Compound, Space group, System, Method, Remark, Result
orthorhombic AsGaIn₂Sb₂, "Imm2, #44", -, r²SCAN, -, DOS near EF (about ±0.2 eV) 0.526 states/eV per atom
trigonal zirconium telluride ZrTe₂, "P3̄m1, #164", "two-dimensional structure, 2 layers", LDA (VWN), -, DOS near EF (about ±0.2 eV) 0.331 states/eV per atom
rhombohedral titanium niobium carbide TiNbC₂, "R3̄m, #166", "(112̄0)-oriented surface, 4.6 Å film", GGA-PBEsol, -, DOS near EF (about ±0.2 eV) 0.535 states/eV per atom
monoclinic hafnium zirconium titanium nitride Hf₂ZrTiN₄, "C2/m, #12", "(0 1 0)-oriented surface, 4.7 Å film", GGA-PBEsol, doubtful: the cell isn't fully relaxed, DOS near EF (about ±0.2 eV) 0.558 states/eV per atom
rhombohedral Ag₄Al intermetallic, "R3̄m, #166", "(101̄1)-oriented surface, 5.0 Å film", r²SCAN, -, DOS near EF (about ±0.2 eV) 0.294 states/eV per atom
monoclinic iron tantalum selenide FeTaSe₄, "Cm, #8", "two-dimensional structure, 4 layers", PBE+D3(BJ), doubtful, DOS near EF (about ±0.2 eV) 0.301 states/eV per atom
monoclinic titanium palladium silicide TiPdSi₂, "P2₁/m, #11", -, rev-vdW-DF2, -, DOS near EF (about ±0.2 eV) 0.334 states/eV per atom
tetragonal TiNiCu intermetallic, "I4mm, #107", "(1 1 0)-oriented surface, 6.5 Å film", DFT-LDA, -, DOS near EF (about ±0.2 eV) 0.712 states/eV per atom
RhPd, P4/mmm, "(110) surface, 5.8 Å film", GGA-PBE, -, DOS near EF (about ±0.2 eV) 1.923 states/eV per atom
hexagonal AsNi₂P, "P6̄m2, #187", "(112̄0)-oriented surface, 7.0 Å film", MS2, -, DOS near EF (about ±0.2 eV) 0.396 states/eV per atom
cubic Fe, "Im3̄m, #229", "(1 1 1)-oriented surface, 12.7 Å film", GGA-PBE, -, DOS near EF (about ±0.2 eV) 1.126 states/eV per atom; spin polarisation of the electronic states near the Fermi level 30.43 %; maximum atom-resolved spin moment 2.532 μB
hexagonal Pt₂Si, -, "(101̄0)-oriented surface, 22.5 Å film", r²SCAN, -, DOS near EF (about ±0.2 eV) 0.226 states/eV per atom
tetragonal CHf₂N, "P4/mmm, #123", "(1 1 0)-oriented surface, 6.8 Å film", GGA-PBEsol, -, DOS near EF (about ±0.2 eV) 0.238 states/eV per atom
hexagonal ReRu₃ intermetallic, "P6₃/mmc, #194", "(0001)-oriented surface, 8.7 Å film", RPBE, -, DOS near EF (about ±0.2 eV) 1.227 states/eV per atom
FeSi, -, "(10-10) film, about 7 Å thick", vdW-DF-cx, -, DOS near EF (about ±0.2 eV) 0.954 states/eV per atom; spin polarisation of the electronic states near the Fermi level -4.38 %; maximum atom-resolved spin moment 0.860 μB
face-centered cubic Au, -, "(1 1 1)-oriented surface, 14.2 Å film", LDA (VWN), -, DOS near EF (about ±0.2 eV) 0.299 states/eV per atom
monoclinic palladium zirconium tungsten sulfide PdZrWS₆, "Cm, #8", "two-dimensional structure, 1 layer", PBE+D3(BJ), -, DOS near EF (about ±0.2 eV) 0.227 states/eV per atom
hexagonal niobium selenide NbSe₂, "P6₃/mmc, #194", "two-dimensional structure, 2 layers", SCAN, -, DOS near EF (about ±0.2 eV) 0.858 states/eV per atom
hcp Tc, "P6₃/mmc, #194", "(101̄0)-oriented surface, 9.4 Å film", r2SCAN+rVV10, -, DOS near EF (about ±0.2 eV) 0.990 states/eV per atom
orthorhombic vanadium tantalum oxide VTaO₄, "Cmmm, #65", -, GGA-PBEsol, -, DOS near EF (about ±0.2 eV) 0.551 states/eV per atom; spin polarisation of the electronic states near the Fermi level 88.42 %; maximum atom-resolved spin moment 1.672 μB
CdZn, P-6m2, "(11-20) surface, 5.8 Å film", revPBE, -, DOS near EF (about ±0.2 eV) 0.442 states/eV per atom
trigonal Pt₂Ni intermetallic, "P3̄m1, #164", -, GGA-PBE, -, DOS near EF (about ±0.2 eV) 1.452 states/eV per atom; mean magnitude of the group velocity on the Fermi surface 3.488 10⁵ m/s; spin polarisation of the electronic states near the Fermi level -46.23 %; maximum atom-resolved spin moment 0.845 μB
β-Sn, I41/amd, -, GGA-PBEsol, -, DOS near EF (about ±0.2 eV) 0.467 states/eV per atom; mean magnitude of the group velocity on the Fermi surface 12.91 10⁵ m/s
rhombohedral In, "R3̄m, #166", "(101̄1)-oriented surface, 14.4 Å film", r2SCAN+D3(BJ), doubtful, DOS near EF (about ±0.2 eV) 0.529 states/eV per atom
trigonal zirconium tantalum carbide ZrTa₂C₃, "P3̄m1, #164", "(101̄0)-oriented surface, 5.5 Å film", GGA-PBEsol, -, DOS near EF (about ±0.2 eV) 0.548 states/eV per atom
orthorhombic CaAg intermetallic, "Cmcm, #63", "(0 1 0)-oriented surface, 22.8 Å film", PW91, doubtful, DOS near EF (about ±0.2 eV) 0.689 states/eV per atom
rock-salt HfC, Fm-3m, "(001) surface, 18.4 Å film", GGA-PBEsol, -, DOS near EF (about ±0.2 eV) 0.126 states/eV per atom
TiFe3Co2, Cmmm, -, GGA-PBEsol, doubtful, DOS near EF (about ±0.2 eV) 0.795 states/eV per atom; spin polarisation of the electronic states near the Fermi level -41.54 %; maximum atom-resolved spin moment 2.427 μB
orthorhombic tungsten titanium silicide WTiSi₂, "Imm2, #44", "(1 0 0)-oriented surface, 4.6 Å film", GGA-PBEsol, -, DOS near EF (about ±0.2 eV) 0.653 states/eV per atom
cementite-type PPd₃, -, "(0 1 0)-oriented surface, 11.1 Å film", PW91, -, DOS near EF (about ±0.2 eV) 0.339 states/eV per atom
orthorhombic iron boride FeB, "Pnma, #62", "(0 0 1)-oriented surface, 7.9 Å film", GGA-PBEsol, -, DOS near EF (about ±0.2 eV) 0.685 states/eV per atom; spin polarisation of the electronic states near the Fermi level -47.58 %; maximum atom-resolved spin moment 1.787 μB
barium silicide BaSi, -, "slab model of the (100) surface, about 7 Å thick", GGA-PBEsol, -, DOS near EF (about ±0.2 eV) 0.829 states/eV per atom